Simulation summary

When Sc5FeTe4 [No. 87] (at 0.5 GPa) is calculated with PBEsol+SOC, the magnetic moment per atom is 0.08 μ_B/atom.